Simulation summary

formula & symmetry & method & remark & result \\
\hline
InZn$_2$LiSe$_4$ & P$\bar{4}$2m & G0W0 with the Wannier-Mott model (from r2SCAN) & with the Wannier-Mott model standing in for that equation & theoretical optical bandgap at the G0W0/BSE level 2.55 eV \\
Ni$_2$Co$_2$FeTh & Cmmm & DFT-r2SCAN & - & maximum local magnetic moment 2.83 μ_B; spontaneous magnetization 0.00 T; magnitude of the spin polarisation of the Fermi-level density of states 0.0 %; lowest energy among non-FM spin configurations, referenced to FM -8 meV per magnetic atom \\
Ag3Au5Se4 & P1 & DFT-PBEsol & - & E$_{form}$ -0.01 eV atom⁻¹ \\
UB$_6$ & Pm$\bar{3}$m & DFT-PBE & - & mean atomic volume 9.6 Å^3/atom \\